Computed values

Mg₂GeSiN₄ [Pc], under 2.5 GPa; HSE06@PBE; theoretical smallest valence-to-conduction band gap at the same k-point: 5.146 eV
Sn₃CdHgSe₅ (tin cadmium mercury selenide) [Cm]; DFT (LDA); theoretical band gap Eg: 0.00 eV
GaAl₄PAs₄ [R3m], +2% equibiaxial strain in (0001); DFT-PBE; minimum optical phonon frequency ω_min at the Γ point (imaginary modes negative): 50.15 1/cm
wurtzite LiCl, shear strain of +1.5% between the [0001] and [112̄0] directions; DFT (LDA); E(ε) − E(0): 0.126 meV atom⁻¹; shear stress: 0.145 GPa
TlNiTi3O8 [Cm]; PBE+U; unit-cell parameter a: 12.52 Å; b: 3.888 Å; lattice parameter c: 6.599 Å; lattice angle β of the conventional cell: 107.7 °
Mn2IrCo [C2/m]; DFT-PBEsol (remark: not the ground state); average volume per atom: 11.3 A^3/atom
SnGe3 [R3m]; PBE+D3; N(E) within ~0.2 eV of EF: 0.060 states/eV per atom
MoRuN₂ (molybdenum ruthenium nitride) [P6₃/mmc]; PET-OMat-S (machine-learned potential) (remark: without LO-TO splitting); maximum zone-center phonon frequency (no LO-TO splitting): 554 1/cm